At the r2SCAN meta-GGA level, Pa2NHSe2 in Ibam, No. 72 shows an average atomic basin volume of protactinium from Bader analysis of 18.9 Å^3, an average atomic basin volume of nitrogen from Bader analysis of 11.6 Å^3, an average atomic basin volume of hydrogen from Bader analysis of 7.3 Å^3 and an average atomic basin volume of selenium from Bader analysis of 25.6 Å^3.